Computed values

α-cristobalite SiO$_2$(101) surface with 4.9 single silanol groups per nm², C atom (in CH4Cl2HfN; bonded to 3 H and N) of the adsorbed product of the step O-HfCl3* + MeNH2 → O-HfCl2(NHMe)* + HCl (earlier: HfCl4 binds at O-H and loses Cl as HCl), coverage 0.61 × 10¹⁴ cm⁻²
functional: PBEsol ΔSCF on r2SCAN+rVV10 geometries
remark: its lab check passed, but had no case like this; the product may have lower forms
C 1s binding energy (referenced to the vacuum level of the adsorbate-free surface, calibrated to one measured line): 291.04 eV

(110) surface of molybdenum with a 2×1 superstructure of oxygen in threefold hollows at half-monolayer coverage, C atom (bonded to 2 H, O and C) of intact adsorbed BuOH, coverage 0.89 × 10¹⁴ cm⁻²
functional: r2SCAN ΔSCF on r2SCAN+rVV10 geometries
remark: its lab check passed, but had no case like this
C 1s binding energy (referenced to the Fermi level, calibrated to one measured line): 286.61 eV

($\bar{1}$11)-oriented monoclinic HfO$_2$ after surface hydroxylation (2.3 × 10¹⁴ terminal and 2.3 × 10¹⁴ bridging OH groups/cm²), C atom (in C3H5O2; bonded to 2 H and 2 C) of reacted EtCOOH (split into C3H5O2 (on Hf) and H (on O)), coverage 0.76 × 10¹⁴ cm⁻²
functional: r2SCAN ΔSCF on r2SCAN+rVV10 geometries
remark: its lab check passed, but had no case like this; other products may be lower
C 1s binding energy (referenced to the vacuum level of the adsorbate-free surface, calibrated to one measured line): 290.59 eV

anatase TiO$_2$(001) hydroxylated to 4.7 terminal OH groups/nm², C atom (in C9H21O6Ti; bonded to 3 H and C; one of 6 alike) of the adsorbed product of the step O-Ti(OiPr)3* + O3 → O-Ti(OiPr)2(OCMe2-OOOH)* (earlier: Ti(OiPr)4 binds at O-H and loses OiPr as iPrOH), coverage 0.78 × 10¹⁴ cm⁻²
functional: PBEsol ΔSCF on r2SCAN+rVV10 geometries
remark: its lab check passed, but had no case like this; the real surface's full reconstruction is left out; the product may have lower forms
C 1s binding energy (referenced to the vacuum level of the adsorbate-free surface, calibrated to one measured line): 289.96 eV

bare AlN(10-10), C atom (in CH3; bonded to 3 H, and to Al of the surface; one of 2 alike) of reacted InMe3 (split into CH3In (on N) and 2 × CH3 (on Al)), coverage 1.08 per nm²
functional: r2SCAN ΔSCF on r2SCAN+rVV10 geometries
remark: its lab check passed, but had no case like this; other products may be lower
C 1s binding energy (referenced to the vacuum level of the adsorbate-free surface, calibrated to one measured line): 288.17 eV

gaseous trimethyl(methylcyclopentadienyl)platinum (Pt(MeCp)Me3), C atom (bonded to 3 H and Pt; one of 3 alike), free molecule
functional: RPBE ΔSCF on r2SCAN+rVV10 geometries
remark: its lab check passed, but lacked some of these elements
C 1s binding energy (referenced to the vacuum level, calibrated to one measured line): 289.25 eV
C 1s XPS peak shift in binding energy, referenced to C with 4 bonded H neighbours in CH$_4$ vapour: -1.59 eV

clean Cu(111), C atom (bonded to 2 C and N) of intact adsorbed aniline, coverage 1.14 × 10¹⁴ cm⁻²
functional: r2SCAN ΔSCF on r2SCAN+rVV10 geometries
remark: its lab check passed, but had no case like this
C 1s binding energy (referenced to the Fermi level, calibrated to one measured line): 285.81 eV

gaseous triethylantimony (SbEt3), C atom (bonded to 2 H, C and Sb; one of 3 alike), free molecule
functional: HSE06 ΔSCF on r2SCAN+rVV10 geometries
remark: its lab check passed, but lacked some of these elements
C 1s binding energy (referenced to the vacuum level, calibrated to one measured line): 289.71 eV
C 1s XPS peak shift in binding energy, referenced to C with 4 bonded H neighbours in CH$_4$ vapour: -1.13 eV

bare W(110), C atom (bonded to 2 N, and to 3 W of the surface) of intact adsorbed 1,3-dimethylimidazol-2-ylidene, coverage 0.88 per nm²
functional: PBEsol ΔSCF on r2SCAN+rVV10 geometries
remark: its lab check passed, but had no case like this
C 1s binding energy (referenced to the Fermi level, calibrated to one measured line): 285.15 eV

CoSi$_2$(111) (bare, Si-Co-Si termination), C atom (in C4CoO4; bonded to O and Co, and to Co and Si of the surface) of reacted Co2(CO)8 (split into 2 × C4CoO4 (on Co and Si)), coverage 0.91 × 10¹⁴ cm⁻²
functional: PBEsol ΔSCF on r2SCAN+rVV10 geometries
remark: its lab check passed, but had no case like this; other products may be lower
C 1s binding energy (referenced to the Fermi level, calibrated to one measured line): 285.63 eV

gaseous bis(acetylacetonato)platinum (Pt(acac)2), C atom (bonded to O and 2 C; one of 4 alike), free molecule
functional: HSE06 ΔSCF on r2SCAN+rVV10 geometries
remark: its lab check passed, but lacked some of these elements
C 1s binding energy (referenced to the vacuum level, calibrated to one measured line): 292.24 eV
C 1s XPS peak shift in binding energy, referenced to C with 4 bonded H neighbours in CH$_4$ vapour: 1.40 eV

surface-hydroxylated (0001) α-Al$_2$O$_3$ (areal density of bridging OH = 15.3 nm⁻²), C atom (in C3H9Al, which has no bond to the surface; bonded to 3 H and Al; one of 3 alike) of the adsorbed product of the step O-SiMe3* + Al2Me6 → O-Al2Me5* + SiMe4 (earlier: SiMe3(NMe2) binds at O-H and loses NMe2 as HNMe2), coverage 0.73 × 10¹⁴ cm⁻²
functional: r2SCAN ΔSCF on r2SCAN+rVV10 geometries
remark: its lab check passed, but had no case like this; the product may have lower forms
C 1s binding energy (referenced to the vacuum level of the adsorbate-free surface, calibrated to one measured line): 287.55 eV

clean Al(111), C atom (in C8H10O2Ru; bonded to O and Ru; one of 2 alike) of the adsorbed product of the step Ru(dmbd)(CO)3 → Ru(dmbd)(CO)2* + CO* (dmbd = 2,3-dimethylbutadiene), coverage 0.91 × 10¹⁴ cm⁻²
functional: PBEsol ΔSCF on r2SCAN+rVV10 geometries
remark: its lab check passed, but had no case like this; the product may have lower forms
C 1s binding energy (referenced to the Fermi level, calibrated to one measured line): 286.64 eV

gaseous tricarbonyl(1,3-cyclohexadiene)ruthenium (Ru(chd)(CO)3), C atom (bonded to H, 2 C and Ru; C-C 1.41 to 1.43 Å, C-Ru 2.19 Å; one of 2 alike), free molecule
functional: PBEsol ΔSCF on r2SCAN+rVV10 geometries
remark: its lab check passed, but lacked some of these elements
C 1s binding energy (referenced to the vacuum level, calibrated to one measured line): 290.99 eV
C 1s XPS peak shift in binding energy, referenced to C with 4 bonded H neighbours in CH$_4$ vapour: 0.15 eV

pristine RuAl (110) facet, C atom (bonded to 3 H and C; one of 3 alike) of intact adsorbed tBuNH2, coverage 1.00 × 10¹⁴ cm⁻²
functional: RPBE ΔSCF on r2SCAN+rVV10 geometries
remark: its lab check passed, but had no case like this
C 1s binding energy (referenced to the Fermi level, calibrated to one measured line): 284.75 eV

0.25 ML O(fcc)/Ir(111)-(2×2), C atom (in C9H15Pt; bonded to H, 2 C and Pt, and to Ir of the surface) of the adsorbed product of the step Pt(MeCp)Me3 → C9H15Pt* + H* (Pt(MeCp)Me3 dissociates at a C-H bond of the ring's methyl), coverage 0.98 × 10¹⁴ cm⁻²
functional: RPBE ΔSCF on r2SCAN+rVV10 geometries
remark: its lab check passed, but had no case like this; the product may have lower forms
C 1s binding energy (referenced to the Fermi level, calibrated to one measured line): 284.36 eV

clean (100) surface of silicon with p(2×2) ordering of buckled dimers, C atom (in C5H7O; bonded to H and 2 C) of reacted acetylacetone (enol) (split into C5H7O (on Si) and OH (on Si)), coverage 0.85 × 10¹⁴ cm⁻²
functional: PBEsol ΔSCF on r2SCAN+rVV10 geometries
remark: other products may be lower; less sure, as electrons probably drifted into a level that the hole pulls down
C 1s binding energy (referenced to the vacuum level of the adsorbate-free surface, calibrated to one measured line): 289.54 eV

bare TiN(100), C atom (bonded to 3 H and Pt; one of 3 alike) of intact adsorbed Pt(MeCp)Me3, coverage 0.86 per nm²
functional: RPBE ΔSCF on r2SCAN+rVV10 geometries
remark: its lab check passed, but had no case like this; partly dissociated, with a bond stretched by over 18%
C 1s binding energy (referenced to the Fermi level, calibrated to one measured line): 283.94 eV

gaseous bis(ethylcyclopentadienyl)magnesium (Mg(EtCp)2), C atom (bonded to 3 C and Mg; one of 2 alike), free molecule
functional: r2SCAN ΔSCF on r2SCAN+rVV10 geometries
remark: its lab check passed, but lacked some of these elements
C 1s binding energy (referenced to the vacuum level, calibrated to one measured line): 289.80 eV
C 1s XPS peak shift in binding energy, referenced to C with 4 bonded H neighbours in CH$_4$ vapour: -1.04 eV
initial-state part of BE(C 1s) − BE(1s of C bonded to 4 H in CH$_4$ gas): 0.60 eV
screening term in ΔE$_B$(C 1s) relative to C bound to 4 H in CH$_4$(g): -1.64 eV

0.25 ML O(hcp)/Ru(0001)-(2×2), C atom (in C7H5O2Ru; bonded to H, 2 C and Ru; one of 5 alike) of reacted RuCpEt(CO)2 (split into C7H5O2Ru (on Ru) and C2H5 (on Ru)), coverage 0.99 × 10¹⁴ cm⁻²
functional: PBEsol ΔSCF on r2SCAN+rVV10 geometries
remark: its lab check passed, but had no case like this; other products may be lower
C 1s binding energy (referenced to the Fermi level, calibrated to one measured line): 284.77 eV

clean C54 TiSi$_2$(001) surface, C atom (in C3H9Si; bonded to 3 H and Si, and to Ti of the surface) of reacted SiMe3Cl (split into C3H9Si (on Si and Ti) and Cl (on Ti)), coverage 0.64 × 10¹⁴ cm⁻²
functional: RPBE ΔSCF on r2SCAN+rVV10 geometries
remark: its lab check passed, but had no case like this; the thin slab distorts; the surface is metastable, as it has a lower form; other products may be lower
C 1s binding energy (referenced to the Fermi level, calibrated to one measured line): 284.55 eV

bare NiAl(110), C atom (in C2H3O; bonded to O and C, and to Ni of the surface) of reacted acetic acid (split into C2H3O (on Al and Ni) and OH (on Al and Ni)), coverage 1.08 per nm²
functional: RPBE ΔSCF on r2SCAN+rVV10 geometries
remark: its lab check passed, but had no case like this; other products may be lower
C 1s binding energy (referenced to the Fermi level, calibrated to one measured line): 285.16 eV

bare Rh(111), C atom (in C5H5Mg; bonded to H, 2 C and Mg; one of 5 alike) of reacted MgCp2 (split into C5H5Mg (on Rh) and C5H5 (on Rh)), coverage 1.01 per nm²
functional: RPBE ΔSCF on r2SCAN+rVV10 geometries
remark: its lab check passed, but had no case like this; other products may be lower; a charge-transfer final state, so the main line may lie higher
C 1s binding energy (referenced to the Fermi level, calibrated to one measured line): 284.16 eV

gaseous ethoxytrimethylsilane (SiMe3(OEt)), C atom (bonded to 2 H, O and C), free molecule
functional: RPBE ΔSCF on r2SCAN+rVV10 geometries
C 1s binding energy (referenced to the vacuum level, calibrated to one measured line): 291.92 eV
C 1s XPS peak shift in binding energy, referenced to C with 4 bonded H neighbours in CH$_4$ vapour: 1.08 eV

gaseous 1-isopropylcyclopentadiene (iPrCpH), C atom (bonded to 3 C), free molecule
functional: HSE06 ΔSCF on r2SCAN+rVV10 geometries
C 1s binding energy (referenced to the vacuum level, calibrated to one measured line): 289.89 eV
C 1s XPS peak shift in binding energy, referenced to C with 4 bonded H neighbours in CH$_4$ vapour: -0.95 eV

bare amorphous InGaZnO4, C atom (bonded to 2 C and 2 Co) of intact adsorbed dicobalt hexacarbonyl tert-butylacetylene, coverage 0.86 per nm²
functional: PBEsol ΔSCF on r2SCAN+rVV10 geometries
remark: its lab check passed, but had no case like this; one small patch, and a learned potential made the glass
C 1s binding energy (referenced to the vacuum level of the adsorbate-free surface, calibrated to one measured line): 290.37 eV

clean (010) face of orthorhombic NiSi (Pnma, shortest axis b), C atom (in C8H13Pt; bonded to 3 H and Pt; C-Pt 2.07 Å) of reacted Pt(MeCp)Me3 (split into C8H13Pt (on Si) and CH3 (on Si)), coverage 0.89 × 10¹⁴ cm⁻²
functional: PBEsol ΔSCF on r2SCAN+rVV10 geometries
remark: its lab check passed, but had no case like this; the thin slab distorts; the surface is metastable, as it has a lower form; other products may be lower
C 1s binding energy (referenced to the Fermi level, calibrated to one measured line): 283.99 eV

gaseous triethylarsine (AsEt3), C atom (bonded to 2 H, C and As; one of 3 alike), free molecule
functional: RPBE ΔSCF on r2SCAN+rVV10 geometries
remark: its lab check passed, but lacked some of these elements
C 1s binding energy (referenced to the vacuum level, calibrated to one measured line): 289.88 eV
C 1s XPS peak shift in binding energy, referenced to C with 4 bonded H neighbours in CH$_4$ vapour: -0.96 eV